compound	symmetry	system	method	remark	result
elementary step MoO(NH2)Cl2* → MoO(HCl)(NH)Cl* on β-Mo2N(001) with Mo/N termination	-	-	RPBE//rev-vdW-DF2	this method puts whole depositions too far uphill	energy of reaction with all species adsorbed separately 2.41 eV
Si2N2O	Cmc21	C on N's site next to a vacancy of O, charge +2, spin 1/2, about C1 symmetry, nucleus: O with 2 Si at 1.61 to 1.63 Å, 2.77 Å from the atom with the most spin	DD-PBE0 on HSE06 geometries	-	¹⁷O hyperfine coupling (Axx + Ayy + Azz)/3 -19.0 MHz; anisotropic ¹⁷O hyperfine coupling constant b (A∥ = a + 2b) -3.16 MHz; eQV_zz/h at the ¹⁷O nucleus -5.16 MHz; net spin within the atom's Voronoi cell 0.021 electrons
zinc-blende SiGe	F-43m	P on Ge's site next to a vacancy of Si, an ordered alloy, charge -2, spin 1/2, about Cs symmetry, nucleus: Si with 4 Ge at 2.41 to 2.47 Å, 2.47 Å from the atom with the most spin, mean of 2 alike	r²SCAN on HSE06 geometries	-	net spin within the atom's Voronoi cell 0.071 electrons
InGaZnO4 in a low-density amorphous state at 5.53 g/cm³	-	O atom (bonded to 2 In and 2 Zn at 2.04 to 2.10 Å), defect-free, melt-quenched sample 3	r²SCAN with semicore states	such values missed their lab check; a learned potential made the glass	C_Q (e²qQ/h) of ¹⁷O 4.50 MHz
polar orthorhombic (Pca21) HfO2 with Sc on 3.12% of the cation sites and F on 1.56% of the anion sites	-	0 GPa, Hf31ScO63F quasirandom supercell, single configuration	hybrid DFT (HSE06)	not checked against measurements	bulk modulus (Voigt–Reuss–Hill average) 219 GPa; shear modulus (Voigt–Reuss–Hill average) 118 GPa
HF-induced Si–O scission of Si(NH2)3-OSiH3 (SiON cluster model) in water	-	explicit solvation by 3 further H2O, 1 mol dm⁻³ etchant, by an associative mechanism	r²SCAN-D4/SMD//B3LYP-D4	this method missed its lab check; the change with temperature is unreliable; probably overstates the barrier, as another protonated group would leave first	log10 of the Eyring rate constant per bond (s⁻¹) at 80 °C and 1 M etchant 1.6
SiBr2N(CH3)2 on Si-terminated NbSi2(10-12)	-	-	rev-vdW-DF2	this method missed its lab check; some starts fell apart, so it may be short-lived	ΔE_form against gas-phase CH4, NH3, SiH4, HBr and H2 -1.87 eV
the gas-phase reaction CH3NC(CH3)NCH2 → CH3NCCH2 + CH2NH	-	-	r²SCAN-D4//PBE0-D3(BJ)	not checked against measurements	molar reaction enthalpy at 298 K 126.8 kJ mol⁻¹